Simulation summary

r2SCAN meta-GGA predicts that CaAgAs2 in P4/nmm (remark: doubtful: it relaxed to a cell whose proportions differ from the given one's by over 8%; without LO-TO splitting) has a maximum zone-center phonon frequency (no LO-TO splitting) of 182 cm^-1.